Simulation summary

gaseous MoF(NH2)⁻, quartet, anion of: amidofluoromolybdenum by r2SCAN-D4//ωB97X-D3(BJ) (remark: a ground state's spin is unsure) → electronic energy of the sextet relative to the quartet -0.07 eV
perovskite PbHfO3, stress-free, space group R3c, pseudocubic axes a ≤ b ≤ c, single domain at 0 K and fixed strain by PBEsol (remark: not checked against measurements; the cell is polar, so this may be a frozen ferroelectric's response) → permittivity between fields of ±1 MV/cm (along c) 82.1, polarization induced by 1 MV/cm (along c, in the stiffer sense) 5.74 μC/cm², energy density stored at 1 MV/cm (along c, in the stiffer sense) 2.72 J/cm³, polarization induced by 1 MV/cm (along c, in the softer sense) 8.63 μC/cm², energy density stored at 1 MV/cm (along c, in the softer sense) 4.75 J/cm³
a-InZnO (In:Zn = 5:1), O atom (bonded to 3 In and 1 Zn; 2.79 Å from the defect) at an O vacancy holding two H (charge 0; as two H on metals; the missing O was bonded to 3 In; nearest metals In at 2.0 Å, In at 2.1 Å, In at 2.3 Å, In at 2.8 Å and In at 3.3 Å) by r2SCAN (remark: not checked against measurements; a learned potential made the glass; with the core hole its sign may differ) → initial-state O 1s binding-energy shift (relative to its element's mean in the defect-free film) 0.16 eV, initial-state O 1s binding-energy shift (relative to the same atom without the defect) -0.03 eV
bare Cu(111), O atom (bonded to H and C) of intact adsorbed EtCOOH, coverage 1.14 per nm² by r2SCAN ΔSCF on r2SCAN+rVV10 geometries (remark: not checked against measurements) → core-level O 1s binding-energy shift (relative to O bonded to H and C in gaseous EtCOOH, after adding the adsorbate-free surface's work function) -1.61 eV, initial-state part of the O 1s shift (relative to O bonded to H and C in gaseous EtCOOH, after adding the adsorbate-free surface's work function) 1.25 eV, final-state (screening) part of the O 1s shift (relative to O bonded to H and C in gaseous EtCOOH, after adding the adsorbate-free surface's work function) -2.86 eV
pristine GaAs(110), reacted ZnEt2 (split into C2H5Zn (on As) and C2H5 (on Ga)), surface coverage 0.74 nm⁻² by r2SCAN on r2SCAN+rVV10 geometries (remark: other products may be lower) → shift of the vacuum level by the adsorbate (relative to the adsorbate-free surface) -0.32 eV
gas-phase reaction Al(CH2CHCH2)(CH3)2 → Al(CH3) + CH3CH2CHCH2 by transition-state theory on ωB97M(2)//PBE0-D3(BJ) with Lindemann falloff (remark: the same calculation in ωB97M-V missed its lab check on main-group rates) → log10 of the rate constant in s⁻¹ (300 °C, in 100 Pa of N2) -11.1
reaction Si(CH3)2(N(C(CH3)(NCH3))(CH3))* → Si(CH3)(N(C(CH3)(NCH3))(CH3))* + CH3* on Ir(111) by harmonic transition-state theory on rev-vdW-DF2 (remark: this method missed its lab check on barriers; only an estimate, as no saddle converged) → log10 of the forward rate constant in s⁻¹ (200 °C) 7.9, log10 of the forward rate constant in s⁻¹ (300 °C) 8.7, log10 of the forward rate constant in s⁻¹ (400 °C) 9.3, log10 of the backward rate constant in s⁻¹ (300 °C, per site at unit coverages) 3.4
T-phase (P42/nmc) HfO<sub>2</sub> (001) film with 6 layers of metal ions and vacuum on both sides, indexing cell 3.6 Å × 3.6 Å × 5.2 Å, HCl uptake of 1 per 25 Å² per side by LDA on r2SCAN+rVV10 geometries (remark: not checked against measurements; the film left that phase as it relaxed, and what it became depends on the search; sensitive to the arrangement of H) → magnitude of the difference between its faces' vacuum levels 0.25 eV
quartz (silicon(IV) oxide) in P3<sub>2</sub>21, complex of a zirconium-on-silicon substitution and an oxygen interstitial, net charge -2 e by r2SCAN → Bader charge of O (one atom 4.0 Å from the defect's centre) -1.62 e, Bader charge of O (one atom 4.7 Å from the defect's centre) -1.61 e, Bader charge of O (one atom 4.8 Å from the defect's centre) -1.62 e, Bader charge of O (one atom 5.5 Å from the defect's centre) -1.60 e
Cu dissolved interstitially in a-Si:H with 10% H, q = +1, cell-to-cell mean by r2SCAN (remark: a learned potential made the glass) → net spin moment (at the start of migration) 0 μB, distance from Cu to its nearest atom (at the start of migration) 2.34 Å, strain energy of the glass (at the start of migration) -0.03 eV
Si (Fd-3m) with Sb on 0.463% of the Si sites (2.3×10²⁰ cm⁻³), periodic array of neutral dopants, at the undoped r2SCAN lattice, no spin-orbit coupling by LAK on r2SCAN geometries (remark: the same calculation in HSE06 missed its lab check) → Fermi level above the valence band edge 1.239 eV, optical effective mass of the electrons 0.327 m_e, unscreened plasma energy 0.984 eV
TaC in Fm-3m, interstitial O, under 1 bar each of H2O and H2, if no compound forms by r2SCAN (remark: not checked against measurements) → log10 of the solubility in O atoms per host atom (100 °C) -60.1, log10 of the solubility in O atoms per host atom (400 °C) -34.2, log10 of the solubility in O atoms per host atom (800 °C) -22.0